Formula	Space group	Method	Remark	Result
V5Mn2Zn3	Pmm2	r2SCAN	the magnetic order is undecided	highest magnetic moment on any atom 2.67 μB; magnetisation μ$_{0M}$ 0.03 T; abs((N_↑ − N_↓)/(N_↑ + N_↓)) at E$_{F}$ 20 %
RbLiFe2O4	P1	r2SCAN+U	-	highest magnetic moment on any atom 3.70 μB; magnetisation μ$_{0M}$ 0.00 T; energy of the lowest non-ferromagnetic order relative to the ferromagnetic state -291 meV per magnetic atom
MnTcO$_{3}$	R3c, no. 161	r2SCAN	-	highest magnetic moment on any atom 4.00 μB; magnetisation μ$_{0M}$ 0.00 T; energy of the lowest non-ferromagnetic order relative to the ferromagnetic state -202 meV per magnetic atom
KNa$_{2}$Sc$_{2}$TiSe$_{6}$	C2/m, no. 12	r2SCAN	the magnetic order is undecided	highest magnetic moment on any atom 0.84 μB; magnetisation μ$_{0M}$ 0.01 T; energy of the lowest non-ferromagnetic order relative to the ferromagnetic state 0.0 meV per magnetic atom